Crystal	Space group	Theory	Real relative permittivity (n² − k²) at 633 nm	Absorptive part ε2 of the complex permittivity for 633 nm light
Ca2Ni2GaC	Immm, #71	r2SCAN	0.46	16
ZrPd9Sn2	P4/mmm, #123	r2SCAN	0.81	31
Pd5Ag2Sb	I4/mmm	r2SCAN	-8.4	20
BaScZn2	P4/mmm, #123	r2SCAN	-2.6	17
CePu4Co3	P4/mbm, #127	r2SCAN	-1.8	32
VFePd2	P4/mmm, #123	r2SCAN	-1.4	38
TcRu3	P63/mmc	r2SCAN	19	49
La2Rh3CuAs4	P-4m2, #115	r2SCAN	0.34	9.5